First-principles data

When monoclinic SnGeSi4C4 in #8 is calculated with PET-MAD-S 1.6 (machine-learned potential), the modulus of rigidity (Hill average) is 120.0 GPa, the VRH Young's modulus is 289.3 GPa, the Γ-point frequency of the computational cell's topmost phonon branch is 823.2 cm⁻¹, the mixing energy relative to SnGeSi8 and SnGeC8 in the Cm structure is -344.7 meV per atom, the Poisson's ratio (Voigt–Reuss–Hill average) is 0.205 and the Vickers hardness predicted by an empirical model is 18.12 GPa.
When the As_Nb defect in A15 Nb3Te (doped with 2.08% arsenic) is calculated with DFT-HSE06, the mean density of states in a window of roughly ±0.4 eV centred on E_F is 0.431 states/eV per atom.